Nb2IrCo3 (R-3m) by WC → density of states within about 0.2 eV of the Fermi energy 1.559 states/eV per atom
L10 AuCu, -2.4% uniaxial strain along [001] by revTPSS → density of states within about 0.2 eV of the Fermi energy 0.296 states/eV per atom
TaWMo2C4 (Pmm2) by rev-vdW-DF2 → density of states within about 0.2 eV of the Fermi energy 0.395 states/eV per atom
PTe (I4/mmm) by PBEsol → density of states within about 0.2 eV of the Fermi energy 0.374 states/eV per atom, ⟨v_F⟩ 10.66 10⁵ m/s
RuIr2Ag (P3m1) by TASK → density of states within about 0.2 eV of the Fermi energy 1.091 states/eV per atom, ⟨v_F⟩ 3.657 10⁵ m/s
antiperovskite Sc3InN (Pm-3m), -3% uniaxial strain along [111] by HISS → density of states within about 0.2 eV of the Fermi energy 0.403 states/eV per atom, E_strain 12.36 meV/atom, uniaxial normal stress (compression negative) -7.633 GPa
Sc2RuIr (P4/mmm), on the lattice of Sc2RuNi by PBEsol (remark: doubtful) → density of states within about 0.2 eV of the Fermi energy 0.367 states/eV per atom
NbW5Ta2 (I4/mmm), on the lattice of NbW5Mo2 by LDA → density of states within about 0.2 eV of the Fermi energy 0.439 states/eV per atom
ZrAl2Ga (P4/mmm), on the lattice of ZrZn2Ga by TPSS → density of states within about 0.2 eV of the Fermi energy 0.440 states/eV per atom, ⟨v_F⟩ 7.253 10⁵ m/s
Ta2WRh (Fm-3m) by vdW-DF-cx → density of states within about 0.2 eV of the Fermi energy 0.921 states/eV per atom, ⟨v_F⟩ 3.618 10⁵ m/s, isotropic shear modulus μ (Hill approximation) 102.9 GPa, aggregate Young's modulus Y (VRH) 273.0 GPa, single-crystal elastic constant C11 387.4 GPa, single-crystal elastic constant C12 200.8 GPa
WCu3 (Pmm2) by r²SCAN → density of states within about 0.2 eV of the Fermi energy 0.532 states/eV per atom, ⟨v_F⟩ 3.579 10⁵ m/s, directionally averaged bare plasma frequency 4.700 eV, ρ_0λ averaged over transport directions 12.79 10⁻¹⁶ Ω m²
anti-ThCr2Si2-type Gd2BiO2, -1% biaxial strain in the (001) plane by BLYP+U → density of states within about 0.2 eV of the Fermi energy 0.128 states/eV per atom, spin polarisation near the Fermi level -0.96 %, largest single-site spin moment (m_max) 6.847 μB
ordered Ba0.5Ca0.5 (P4/mmm) by r²SCAN → density of states within about 0.2 eV of the Fermi energy 1.696 states/eV per atom, ⟨v_F⟩ 2.409 10⁵ m/s, directionally averaged bare plasma frequency 2.393 eV, Drude ħω_p (ab-plane component) 2.386 eV, Drude ħω_p (c-axis component) 2.406 eV, ρ_0λ averaged over transport directions 24.76 10⁻¹⁶ Ω m²
CoNiW2As4 (P-3m1), on the lattice of CoNiW2P4 by LDA → density of states within about 0.2 eV of the Fermi energy 0.286 states/eV per atom
B19 TiPd (Pmma), +1.2% biaxial strain in the (100) plane by r2SCAN+rVV10 → density of states within about 0.2 eV of the Fermi energy 1.036 states/eV per atom, ⟨v_F⟩ 3.141 10⁵ m/s
AuIn2 (Fm-3m), +0.75% uniaxial strain along [110] by r²SCAN → density of states within about 0.2 eV of the Fermi energy 0.331 states/eV per atom, ⟨v_F⟩ 12.13 10⁵ m/s, E_strain -0.027 meV/atom, uniaxial normal stress (compression negative) 0.174 GPa
Sr2Pt2GaGe (P4mm) by PBEsol+SOC → density of states within about 0.2 eV of the Fermi energy 0.680 states/eV per atom
MgAuPd2 (P4/mmm) by MS1 → density of states within about 0.2 eV of the Fermi energy 0.654 states/eV per atom, ⟨v_F⟩ 4.393 10⁵ m/s
A15 V3Ir, +3% uniaxial strain along [001] by LDA (VWN) → density of states within about 0.2 eV of the Fermi energy 0.715 states/eV per atom
BaCdPb (P63/mmc) by mBEEF → density of states within about 0.2 eV of the Fermi energy 0.077 states/eV per atom
1T-VTe2, -4.5% biaxial strain in the (0001) plane by LDA → density of states within about 0.2 eV of the Fermi energy 0.887 states/eV per atom, ⟨v_F⟩ 2.917 10⁵ m/s, spin polarisation near the Fermi level -3.04 %, largest single-site spin moment (m_max) 0.246 μB, E_strain 33.52 meV/atom, average in-plane stress (σ_xx + σ_yy)/2 (tensile > 0) -5.144 GPa
MgGe2 (R-3m), on the lattice of MgSi2 by LDA → density of states within about 0.2 eV of the Fermi energy 0.311 states/eV per atom, ⟨v_F⟩ 7.721 10⁵ m/s
Au2In2BiSb (P-4m2), +3% biaxial strain in the (001) plane by PBEsol → density of states within about 0.2 eV of the Fermi energy 0.362 states/eV per atom, average in-plane stress (σ_xx + σ_yy)/2 (tensile > 0) 2.895 GPa
LiSe (Immm) by BLYP → density of states within about 0.2 eV of the Fermi energy 0.351 states/eV per atom, ⟨v_F⟩ 7.069 10⁵ m/s
MnPtAg (I4mm) by OFR2 → density of states within about 0.2 eV of the Fermi energy 0.453 states/eV per atom, ⟨v_F⟩ 5.191 10⁵ m/s, spin polarisation near the Fermi level -24.78 %, largest single-site spin moment (m_max) 3.846 μB
LaCu2Zn2 (I4/mmm), +2% biaxial strain in the (110) plane by AM05 → density of states within about 0.2 eV of the Fermi energy 0.628 states/eV per atom, E_strain 2.158 meV/atom, average in-plane stress (σ_xx + σ_yy)/2 (tensile > 0) 0.945 GPa
CaMgZn2Al (I-4m2), +1.5% biaxial strain in the (001) plane, other dimensions held by r²SCAN → density of states within about 0.2 eV of the Fermi energy 0.464 states/eV per atom, E_strain 3.377 meV/atom, average in-plane stress (σ_xx + σ_yy)/2 (tensile > 0) 1.674 GPa
Sr2CuZn (R3m) by LDA → density of states within about 0.2 eV of the Fermi energy 0.638 states/eV per atom, ⟨v_F⟩ 4.986 10⁵ m/s
ordered AuIn0.2Al0.8 (P4/mmm) by r²SCAN → density of states within about 0.2 eV of the Fermi energy 0.297 states/eV per atom
CaZnAg4 (F-43m), on the lattice of CaMgAg4 by PBEsol → density of states within about 0.2 eV of the Fermi energy 0.506 states/eV per atom, directionally averaged bare plasma frequency 5.586 eV, ρ_0λ averaged over transport directions 11.72 10⁻¹⁶ Ω m²
Ti2Cu2C (R-3m) by HSE12s+SOC → density of states within about 0.2 eV of the Fermi energy 0.425 states/eV per atom
Ba2CaRuSe6 (I4/m) by r²SCAN → density of states within about 0.2 eV of the Fermi energy 0.326 states/eV per atom, isotropic shear modulus μ (Hill approximation) 21.94 GPa, aggregate Young's modulus Y (VRH) 57.92 GPa, single-crystal elastic constant C11 108.4 GPa, single-crystal elastic constant C12 47.64 GPa, single-crystal elastic constant C13 22.11 GPa